V2NiGa [Immm] was studied in r²SCAN, where its formation energy equals -0.3 eV per atom.